Computed values

| formula | space group | theory | Ho 5d orbital occupancy per atom | occupied Ho 5d band centre relative to the VBM [eV] | N 2p orbital occupancy per atom | occupied N 2p band centre relative to the VBM [eV] | Br 4p orbital occupancy per atom | occupied Br 4p band centre relative to the VBM [eV] |
|---|---|---|---|---|---|---|---|---|
| Ho2NBr3 | C2/m, no. 12 | r2SCAN+rVV10 | 1.6 | -2.36 | 4.1 | -1.09 | 5.3 | -2.65 |